First-principles data

## C (space group Fd-3m), Cr on C's site, net spin 2 μB at charge 0 and 1 μB at charge -1
DD-r2SCAN results
remark: such values missed their lab check
vertical emission energy for recombination of a conduction band electron with the defect in charge state 0: 1.22 eV
optical ionization energy (vertical) for electron detrapping from charge -1: 1.29 eV
vertical photoluminescence energy for hole capture at charge -1: 4.30 eV
optical ionization energy (vertical) for hole detrapping from charge 0: 4.36 eV

## zinc-blende carborundum, chlorine at the carbon position, N↑ − N↓ equivalent to 0 μB at q = +3 and 1 μB at q = +2
DD-r2SCAN results
remark: such values missed their lab check
vertical emission energy for recombination of a conduction band electron with the defect in charge state +3: 0.81 eV
optical ionization energy (vertical) for electron detrapping from charge +2: 1.09 eV
vertical photoluminescence energy for hole capture at charge +2: 1.51 eV
optical ionization energy (vertical) for hole detrapping from charge +3: 1.79 eV

## alpha-quartz silicon(IV) oxide, complex of gallium at the silicon position and zirconium at the silicon position, spin state with total moment 2 μB for defect charge +1 and 1 μB for defect charge 0, metastable form of the defect at charge 0
DD-r2SCAN results
remark: it has rearranged away from the named sites; the same atoms are lower as another defect; such values missed their lab check
vertical emission energy for recombination of a conduction band electron with the defect in charge state +1: 5.58 eV
optical ionization energy (vertical) for electron detrapping from charge 0: 10.28 eV
vertical photoluminescence energy for hole capture at charge 0: 0.30 eV
optical ionization energy (vertical) for hole detrapping from charge +1: 5.00 eV

## β-trisilicon tetranitride (space group P6₃/m), complex of a silicon-on-nitrogen antisite defect and hydrogen at an interstitial site, on N bonded to 3 Si at 1.74 Å on average, magnetization 1 μB per cell at charge -1 and 0 μB per cell at charge -2, not the lowest-energy form at charge -2
DD-r2SCAN results
remark: one charge is never the lowest (negative U); the pair isn't bound at some charges; such values missed their lab check
vertical emission energy for recombination of a conduction band electron with the defect in charge state -1: 0.70 eV
optical ionization energy (vertical) for electron detrapping from charge -2: 2.87 eV
vertical photoluminescence energy for hole capture at charge -2: 4.08 eV
optical ionization energy (vertical) for hole detrapping from charge -1: 6.25 eV

## HfO2 (space group Pca21), interstitial O, net spin 1 μB at charge -1 and 0 μB at charge -2
r²SCAN results
remark: one charge is never the lowest (negative U); such energies were too low in their lab check
vertical emission energy for recombination of a conduction band electron with the defect in charge state -1: 2.15 eV
optical ionization energy (vertical) for hole detrapping from charge -1: 2.79 eV

## 2H-aluminium nitride, manganese at the aluminum position, N↑ − N↓ equivalent to 2 μB at q = +2 and 3 μB at q = +1
r²SCAN results
remark: such energies were too low in their lab check
vertical emission energy for recombination of a conduction band electron with the defect in charge state +2: 3.50 eV
optical ionization energy (vertical) for hole detrapping from charge +2: 1.41 eV

## beta-Ga2O3 (space group C2/m), Al on Ga's site next to a vacancy of O, on the O site with 3 Ga neighbours at a mean 1.91 Å and the Ga site with 6 O neighbours at a mean 2.00 Å, net spin 1 μB at charge +1 and 0 μB at charge 0, in a metastable form at charge 0
DD-r2SCAN results
remark: one charge is never the lowest (negative U); the pair isn't bound at some charges; such values missed their lab check
vertical emission energy for recombination of a conduction band electron with the defect in charge state +1: 0.52 eV
optical ionization energy (vertical) for electron detrapping from charge 0: 3.95 eV

## zinc-blende GaAs (space group F-43m), Ir on Ga's site, net spin 2 μB at charge 0 and 3 μB at charge -1
HISS results
remark: the spin is unsure; such values missed their lab check
vertical emission energy for recombination of a conduction band electron with the defect in charge state 0: 0.68 eV
optical ionization energy (vertical) for electron detrapping from charge -1: 1.01 eV
vertical photoluminescence energy for hole capture at charge -1: 0.71 eV
optical ionization energy (vertical) for hole detrapping from charge 0: 1.04 eV

## wurtzite beryllium monoxide (space group P6₃mc), beryllium vacancy, N↑ − N↓ equivalent to 2 μB at q = 0 and 1 μB at q = -1
r²SCAN results
remark: such energies were too low in their lab check
vertical emission energy for recombination of a conduction band electron with the defect in charge state 0: 6.78 eV
optical ionization energy (vertical) for electron detrapping from charge -1: 8.05 eV
vertical photoluminescence energy for hole capture at charge -1: 0.51 eV
optical ionization energy (vertical) for hole detrapping from charge 0: 1.78 eV

## rutile TiO2 (space group P42/mnm), Pd on Ti's site, net spin 0 μB at charge 0 and 1 μB at charge -1
HSE06 results
remark: depends on the cell's size; the host also self-traps holes; such energies were too low in their lab check
vertical photoluminescence energy for hole capture at charge -1: 0.86 eV
optical ionization energy (vertical) for hole detrapping from charge 0: 2.81 eV

## diamond cubic elemental silicon (space group Fd3̄m), complex of a substitutional antimony impurity and a substitutional zinc impurity, N↑ − N↓ equivalent to 1 μB at q = 0 and 0 μB at q = -1
HISS results
remark: such values missed their lab check
vertical emission energy for recombination of a conduction band electron with the defect in charge state 0: 0.77 eV
optical ionization energy (vertical) for electron detrapping from charge -1: 1.13 eV
vertical photoluminescence energy for hole capture at charge -1: 0.29 eV
optical ionization energy (vertical) for hole detrapping from charge 0: 0.64 eV

## monoclinic zirconium(IV) oxide, carbon at an interstitial site, spin state with total moment 1 μB for defect charge -1 and 0 μB for defect charge -2, metastable form of the defect at charge -1
DD-r2SCAN results
remark: one charge is never the lowest (negative U); the host also self-traps holes; such values missed their lab check
vertical photoluminescence energy for hole capture at charge -2: 2.54 eV
optical ionization energy (vertical) for hole detrapping from charge -1: 4.78 eV

## cubic scandium sesquioxide (space group Ia3̄), nitrogen at the oxygen position, N↑ − N↓ equivalent to 1 μB at q = 0 and 0 μB at q = -1
HISS results
remark: such values missed their lab check
vertical emission energy for recombination of a conduction band electron with the defect in charge state 0: 2.44 eV
optical ionization energy (vertical) for electron detrapping from charge -1: 4.96 eV
vertical photoluminescence energy for hole capture at charge -1: 1.69 eV
optical ionization energy (vertical) for hole detrapping from charge 0: 4.21 eV

## rock-salt magnesium monoxide, nitrogen at the oxygen position, N↑ − N↓ equivalent to 1 μB at q = 0 and 0 μB at q = -1
HSE06 results
remark: such energies were too low in their lab check
vertical emission energy for recombination of a conduction band electron with the defect in charge state 0: 2.80 eV
optical ionization energy (vertical) for electron detrapping from charge -1: 5.37 eV
vertical photoluminescence energy for hole capture at charge -1: 1.17 eV
optical ionization energy (vertical) for hole detrapping from charge 0: 3.74 eV

## HfZrO₄ (hafnium zirconate) (space group Pc), complex of magnesium at the hafnium position and hydrogen at an interstitial site, spin state with total moment 1 μB for defect charge +2 and 0 μB for defect charge +1, metastable form of the defect at charge +1
r²SCAN results
remark: one charge would lose its carrier to a band; such energies were too low in their lab check
vertical emission energy for recombination of a conduction band electron with the defect in charge state +2: 3.45 eV

## ZrSiO4 (space group I41/amd), vacancy of O, net spin 1 μB at charge +1 and 0 μB at charge 0
DD-r2SCAN results
remark: one charge is never the lowest (negative U); such values missed their lab check
vertical emission energy for recombination of a conduction band electron with the defect in charge state +1: 2.43 eV
optical ionization energy (vertical) for electron detrapping from charge 0: 5.29 eV
vertical photoluminescence energy for hole capture at charge 0: 2.39 eV
optical ionization energy (vertical) for hole detrapping from charge +1: 5.25 eV

## α-Al2O3 (space group R-3c), Li on Al's site, net spin 2 μB at charge +2 and 1 μB at charge +1
DD-r2SCAN results
remark: such values missed their lab check
vertical emission energy for recombination of a conduction band electron with the defect in charge state +2: 7.12 eV
optical ionization energy (vertical) for hole detrapping from charge +2: 3.03 eV

## bixbyite In2O3 (space group Ia-3), Ir on In's site, on the In site with 6 O neighbours at a mean 2.18 Å, net spin 1 μB at charge +1 and 0 μB at charge 0
HSE06 results
remark: the host also self-traps holes; such energies were too low in their lab check
vertical photoluminescence energy for hole capture at charge 0: 1.43 eV

## wurtzite gallium mononitride (space group P6₃mc), complex of silicon at the gallium position and a gallium vacancy, N↑ − N↓ equivalent to 1 μB at q = -1 and 0 μB at q = -2
HISS results
remark: such values missed their lab check
vertical emission energy for recombination of a conduction band electron with the defect in charge state -1: 1.00 eV
optical ionization energy (vertical) for electron detrapping from charge -2: 2.45 eV
vertical photoluminescence energy for hole capture at charge -2: 1.61 eV
optical ionization energy (vertical) for hole detrapping from charge -1: 3.06 eV

## InGaZnO₄ (indium gallium zinc oxide) (space group P2/m), complex of aluminum at the zinc position and a gallium vacancy, no cation disorder, net spin moment per supercell 1 μB in charge state -1 and 0 μB in charge state -2
DD-r2SCAN results
remark: one charge is never the lowest (negative U); the same atoms are lower as another defect; such values missed their lab check
vertical emission energy for recombination of a conduction band electron with the defect in charge state -1: 0.61 eV
optical ionization energy (vertical) for electron detrapping from charge -2: 3.16 eV
vertical photoluminescence energy for hole capture at charge -2: 0.92 eV
optical ionization energy (vertical) for hole detrapping from charge -1: 3.47 eV

## hexagonal La2O3 (space group P-3m1), Cr on La's site, net spin 2 μB at charge +1 and 3 μB at charge 0
DD-r2SCAN results
remark: such values missed their lab check
vertical emission energy for recombination of a conduction band electron with the defect in charge state +1: 1.22 eV
optical ionization energy (vertical) for electron detrapping from charge 0: 4.62 eV

## zinc-blende gallium monophosphide (space group F4̄3m), platinum at the gallium position, N↑ − N↓ equivalent to 1 μB at q = 0 and 0 μB at q = -1
r²SCAN results
remark: the spin is unsure; a lower electronic state was found; such energies were too low in their lab check
vertical emission energy for recombination of a conduction band electron with the defect in charge state 0: 0.95 eV
optical ionization energy (vertical) for electron detrapping from charge -1: 1.29 eV
vertical photoluminescence energy for hole capture at charge -1: 0.56 eV
optical ionization energy (vertical) for hole detrapping from charge 0: 0.90 eV

## Si2N2O (space group Cmc21), Mn on Si's site, net spin 2 μB at charge +1 and 3 μB at charge 0
DD-r2SCAN results
remark: such values missed their lab check
vertical emission energy for recombination of a conduction band electron with the defect in charge state +1: 5.66 eV
optical ionization energy (vertical) for electron detrapping from charge 0: 7.68 eV
vertical photoluminescence energy for hole capture at charge 0: 0.37 eV
optical ionization energy (vertical) for hole detrapping from charge +1: 2.39 eV

## c-boron nitride, copper at the boron position, spin state with total moment 2 μB for defect charge 0 and 1 μB for defect charge -1, metastable form of the defect at charge 0
DD-r2SCAN results
remark: such values missed their lab check
vertical emission energy for recombination of a conduction band electron with the defect in charge state 0: 4.01 eV
optical ionization energy (vertical) for electron detrapping from charge -1: 4.86 eV
vertical photoluminescence energy for hole capture at charge -1: 1.82 eV
optical ionization energy (vertical) for hole detrapping from charge 0: 2.67 eV